Computed values

[r²SCAN] Ni₂La₂I (space group Ama2): r2SCAN electron-phonon resistivity at 300 K in the lowest-resistivity direction = 95.64 μΩ cm, ratio of the largest to the smallest principal resistivity calculated with r2SCAN = 11.33, phonon-limited resistivity at 77 K from the Ziman formula (r2SCAN) = 30.21 μΩ cm, temperature coefficient of the phonon-limited resistivity at 300 K in r2SCAN = 0.348 % per K, r2SCAN Drude scattering time τ at 300 K = 10.2 fs, r2SCAN plasma frequency = 1.78 eV
[r2SCAN with independent particles and HSE06's gap] wolframite-type magnesium molybdate (space group P2/c): electronic contribution to the relative permittivity at the independent-particle level = 4.99, reciprocal dispersive power = 19.4, polarization anisotropy of the absorption onset = 0.33 eV, α(589 nm) = 0.00 per μm
[r²SCAN] YNaCl₄ (space group P1̄): electronic part of the relative permittivity (ε_el) = 3.00
[r2SCAN+rVV10] Mg₁₃Sr₅N₁₂ (space group P6̄2m), nonmagnetic calculation: calculated band gap E_g = 1.85 eV
[DD-r2SCANH with spin-orbit coupling] TlKO (space group C2/m): calculated band gap E_g = 2.55 eV
[r²SCAN] B2 TlTm: calculated density = 11.99 g/cm³, energy above the convex hull of competing phases = 26 meV atom⁻¹, density of states at the Fermi level = 0.72 per eV per atom
[r2SCAN, from the optical spectrum] Na₅CN₂ (space group R3̄m): plasma frequency of the conduction electrons = 3.52 eV
[the Wannier-Mott model (on r2SCAN's masses and permittivity)] trisodium thioantimonite (space group R3m): Wannier-Mott exciton radius = 23.0 Å, Wannier-Mott exciton binding energy = 0.054 eV
[an optimally tuned hybrid (PBE-based)] GaZnBO₄ (space group I4̄): tuned fraction of short-range exact exchange = 30.9 %, quadratic spread of the Wannier function used to tune the functional = 0.84 Å²
[HSE06] perite BiPbO₂Cl: electronic part of the relative permittivity (ε_el) = 4.91, frequency of the softest optical mode at the Brillouin-zone center = 64 cm-1, highest Γ-point phonon frequency including LO–TO splitting = 574 cm-1
[r2SCAN+rVV10, from the optical spectrum] Hg9Se (space group R-3m): plasma frequency of the conduction electrons = 5.26 eV
[r²SCAN] LaMgO(BO3) (space group P21/c): calculated band gap E_g = 5.42 eV